Simulation summary

## orthorhombic ScInSnAl (#47)
HSE06 results
remark: without LO-TO splitting
top optical phonon: 230 cm-1

## monoclinic Li2Ga2Se3Te (#5)
HSE06 results
remark: without LO-TO splitting
top optical phonon: 336 cm-1

## cubic Mg4TeSe3 (#221), (111) in-plane biaxial strain of +1%
PBEsol+D3(BJ)-ATM results
remark: without LO-TO splitting
top optical phonon: 287 cm-1

## elpasolite Cs2KCuF6, (111) in-plane biaxial strain of -2.4%
r²SCAN results
remark: without LO-TO splitting
top optical phonon: 501 cm-1